orthorhombic Sr2PdH4 (Pnma, #62) by r2SCAN+SOC -> VB spin splitting 0.00 meV, valence-band spin-splitting coefficient α 0.00 eV Å, SOC-induced conduction-band spin splitting 0.00 meV, conduction band spin splitting parameter αc 0.00 eV Å
RbK2PdF5 (P4/mbm) by r2SCAN+SOC -> VB spin splitting 0.00 meV, valence-band spin-splitting coefficient α 0.00 eV Å, SOC-induced conduction-band spin splitting 0.00 meV, conduction band spin splitting parameter αc 0.00 eV Å
monoclinic NaAlH2 (Pm, #6) by r2SCAN+SOC -> VB spin splitting 0.00 meV, SOC-induced conduction-band spin splitting 0.00 meV
rhombohedral Rb2Zr(IO3)6 (R-3, #148) by r2SCAN+SOC -> VB spin splitting 0.00 meV, valence-band spin-splitting coefficient α 0.00 eV Å, SOC-induced conduction-band spin splitting 0.00 meV, conduction band spin splitting parameter αc 0.00 eV Å
monoclinic K2TiF8 (C2/m, #12) by r2SCAN+SOC -> VB spin splitting 0.00 meV, valence-band spin-splitting coefficient α 0.00 eV Å, SOC-induced conduction-band spin splitting 0.00 meV, conduction band spin splitting parameter αc 0.00 eV Å
monoclinic LaGaTe2 (P2_1/m, #11) by r2SCAN+SOC -> VB spin splitting 0.00 meV, valence-band spin-splitting coefficient α 0.00 eV Å, SOC-induced conduction-band spin splitting 0.00 meV, conduction band spin splitting parameter αc 0.00 eV Å
monoclinic Na2AcNpO6 (P2_1/c, #14) by r2SCAN+SOC -> VB spin splitting 0.00 meV, valence-band spin-splitting coefficient α 0.00 eV Å, SOC-induced conduction-band spin splitting 0.00 meV, conduction band spin splitting parameter αc 0.00 eV Å
orthorhombic strontium disulfide (Immm, #71) by r2SCAN+SOC -> VB spin splitting 0.00 meV, valence-band spin-splitting coefficient α 0.00 eV Å, SOC-induced conduction-band spin splitting 0.00 meV, conduction band spin splitting parameter αc 0.00 eV Å
Rb2NaOBr (P4/mmm) by r2SCAN+SOC -> VB spin splitting 0.00 meV, valence-band spin-splitting coefficient α 0.00 eV Å, SOC-induced conduction-band spin splitting 0.00 meV, conduction band spin splitting parameter αc 0.00 eV Å
tetragonal GePoO4 (I4_1/amd, #141) by r2SCAN+SOC -> VB spin splitting 0.00 meV, valence-band spin-splitting coefficient α 0.00 eV Å, SOC-induced conduction-band spin splitting 0.00 meV, conduction band spin splitting parameter αc 0.00 eV Å
rhombohedral CsH3F4 (R-3c, #167) by r2SCAN+SOC -> VB spin splitting 0.00 meV, valence-band spin-splitting coefficient α 0.00 eV Å, SOC-induced conduction-band spin splitting 0.00 meV, conduction band spin splitting parameter αc 0.00 eV Å
triclinic C19H24N4O3 (P1, #1) by r2SCAN+SOC -> VB spin splitting 1 meV, SOC-induced conduction-band spin splitting 0.00 meV
C14H7F4NO (P-1) by r2SCAN+SOC -> VB spin splitting 0.00 meV, valence-band spin-splitting coefficient α 0.00 eV Å, SOC-induced conduction-band spin splitting 0.00 meV, conduction band spin splitting parameter αc 0.00 eV Å
monoclinic Rb2HfCl4F2 (C2/m, #12) by r2SCAN+SOC -> VB spin splitting 0.00 meV, valence-band spin-splitting coefficient α 0.00 eV Å, SOC-induced conduction-band spin splitting 0.00 meV, conduction band spin splitting parameter αc 0.00 eV Å
monoclinic HgGa2Cl8 (C2/m, #12) by r2SCAN+SOC -> VB spin splitting 0.00 meV, valence-band spin-splitting coefficient α 0.00 eV Å, SOC-induced conduction-band spin splitting 0.00 meV, conduction band spin splitting parameter αc 0.00 eV Å
triclinic C15H16Cl2N2Pd (P-1, #2) by r2SCAN+SOC -> VB spin splitting 0.00 meV, valence-band spin-splitting coefficient α 0.00 eV Å, SOC-induced conduction-band spin splitting 0.00 meV, conduction band spin splitting parameter αc 0.00 eV Å
h-yttrium indium oxide by r2SCAN+SOC -> VB spin splitting 1 meV, SOC-induced conduction-band spin splitting 0.00 meV
rhombohedral ZrH2Po (R3m, #160) by r2SCAN+SOC -> VB spin splitting 390 meV, SOC-induced conduction-band spin splitting 63 meV
tetragonal PZT 75/25 (I4mm, #107) by r2SCAN+SOC -> VB spin splitting 7 meV, SOC-induced conduction-band spin splitting 12 meV, conduction band spin splitting parameter αc 0.37 eV Å
monoclinic RbLiF3 (P2_1/c, #14) by r2SCAN+SOC -> VB spin splitting 0.00 meV, valence-band spin-splitting coefficient α 0.00 eV Å, SOC-induced conduction-band spin splitting 0.00 meV, conduction band spin splitting parameter αc 0.00 eV Å
triclinic C9H15NO7S (P1, #1) by r2SCAN+SOC -> VB spin splitting 0.00 meV, SOC-induced conduction-band spin splitting 1 meV
Ag3PO4 (R3c) by r2SCAN+SOC -> VB spin splitting 6 meV, valence-band spin-splitting coefficient α 0.09 eV Å, SOC-induced conduction-band spin splitting 0.00 meV
AgBiS2 (R-3m) by r2SCAN+SOC -> VB spin splitting 0.00 meV, valence-band spin-splitting coefficient α 0.00 eV Å, SOC-induced conduction-band spin splitting 0.00 meV, conduction band spin splitting parameter αc 0.00 eV Å
C10H10N4OS (P-1) by r2SCAN+SOC -> VB spin splitting 0.00 meV, valence-band spin-splitting coefficient α 0.00 eV Å, SOC-induced conduction-band spin splitting 0.00 meV, conduction band spin splitting parameter αc 0.00 eV Å